[r²SCAN] (11-20)-oriented YMn2Si surface in R3m, slab thickness = 7.7 Å (remark: doubtful): work function = 3.99 eV
[LDA] Sc5Bi4Se, (001) film, about 15 Å thick (on the ordered crystal's own axes): work function = 3.99 eV
[GGA-PBEsol] (010)-oriented Pt5In surface in C2/m, slab thickness = 8.5 Å: work function = 5.30 eV
[r²SCAN] (110)-oriented ScZrRuCo surface in F-43m, slab thickness = 11.2 Å: work function = 4.06 eV
[GGA-PBEsol] YSn3, (111) film, about 11 Å thick, with Ga for the outermost Sn: work function = 3.78 eV
[r2SCAN+rVV10] (110)-oriented Ca2Pd3 surface in Cmce, slab thickness = 9.4 Å: work function = 3.60 eV
[r2SCAN+SOC] (0001)-oriented Pt2Au surface in P-3m1, slab thickness = 7.0 Å: work function = 5.95 eV
[HISS] (100)-oriented In2AlSb3 surface in Pmmn, slab thickness = 10.0 Å: work function = 4.35 eV
[r²SCAN] (110)-oriented TiW2 surface in I4/mmm, slab thickness = 11.1 Å: work function = 4.79 eV
[LDA] (001)-oriented Mg3ZnAl surface in C2/m, slab thickness = 8.3 Å: work function = 3.96 eV
[BEEF-vdW] (100)-oriented Ti2VGe2 surface in P4/mbm, slab thickness = 6.5 Å: work function = 4.21 eV
[optB86b-vdW] (001)-oriented VPd surface in P4/nmm, slab thickness = 17.8 Å: work function = 5.09 eV
[r2SCAN+SOC] (100)-oriented AgCu surface in P4/nmm, slab thickness = 8.5 Å: work function = 4.26 eV
[HSE] Ti3W2Zn in P4/mmm, (110) surface, 9.0 Å film: work function = 4.79 eV
[HSE] (10-10)-oriented Zr2V3Ru surface in P63/mmc, slab thickness = 4.5 Å: work function = 3.39 eV
[r2SCAN+D3(BJ)] (010)-oriented Hf4NbC2N3 surface in Cm, slab thickness = 4.5 Å: work function = 2.49 eV
[vdW-DF2] MoVTe4 in Cm, sheet, 1-layer-thick film (remark: doubtful): work function = 4.88 eV
[SOGGA] (110)-oriented W4Mo5 surface in I4/mmm, slab thickness = 6.7 Å: work function = 4.78 eV
[r2SCAN+SOC] (110)-oriented Sc2AgGa surface in P4/mmm, slab thickness = 7.0 Å: work function = 3.73 eV
[BEEF-vdW] V6Au, (10-10) film, around 10 Å thick, {541} surface in the parent cubic setting: work function = 4.42 eV
[TM] (010)-oriented HfNb2P surface in Cmcm, slab thickness = 9.8 Å: work function = 3.85 eV
[BEEF-vdW] (10-10)-oriented HfCu2Al surface in P63/mmc, slab thickness = 3.6 Å: work function = 3.97 eV
[BEEF-vdW] (101)-oriented Ba5Sr4Mg surface in P4/mmm, slab thickness = 17.2 Å: work function = 2.56 eV
[TM] PdAu, (100) film, about 9 Å thick ({0001} on the underlying hexagonal axes), with Hg for the outermost Au (remark: doubtful: the cells may differ in a second way, such as a distortion that only some of them made, so their differences needn't come from the stated change): work function = 4.71 eV